Calculated properties

PBEsol run on monoclinic Al₂TaNbO₈ [Cm, monoclinic], +3.6% biaxial strain in the (001) plane, other dimensions held finished: total energy per atom referenced to zero strain = 38.92 meV per atom, average of the two in-plane principal stresses (tension taken as positive) = 13.37 GPa
r2SCAN run on orthorhombic Mo₂C [Pbcn, orthorhombic] finished: density of states within about 0.4 eV of the Fermi energy = 0.547 states/eV per atom